With PBEsol on r2SCAN+rVV10 geometries, we obtain for an m-Hf₀.₅Zr₀.₅O₂ (1̄11) slab in vacuum (P21/c, 6 cation layers) (Hf and Zr in alternate planes, with 2 H2O taken up on each face, doped with 2 Y for Hf and 1 O vacancy per 44 Å² cell, dopants in the outermost cation layer at the face with the higher vacuum level before doping) (remark: not checked against measurements) an E_sol (from bixbyite Y₂O₃, releasing m-HfO₂) of -0.157 eV per Y.
With r2SCAN+rVV10, we obtain for a free-standing (101) slab of tetragonal (P42/nmc) ZrO₂ with 6 cation layers (indexed on a 3.6 × 3.6 × 5.2 Å cell, bare, doped with 1 Y for Zr and 1 interstitial H per 45 Å² cell, dopants in the middle layers) (remark: not checked against measurements; the doped film is only metastable) a solution energy, taking up bixbyite Y₂O₃ and H₂O and giving off monoclinic ZrO₂ of 0.139 eV per Y and an unsigned change in vacuum-level step relative to the undoped film of 0.32 eV.